Computed values

PET-OMat-S (machine-learned potential) run on MnAu₅ (P-62m) finished: atomic volume = 17.5 Å³ per atom
PET-OMat-S (machine-learned potential) run on MgAg₂SnS₄ (P-42m) finished: atomic volume = 24.4 Å³ per atom
PBEsol run on MgScCuZn (F-43m) finished: atomic volume = 16.3 Å³ per atom
HSE06 run on ZrMoP (P-62m) finished: atomic volume = 15.7 Å³ per atom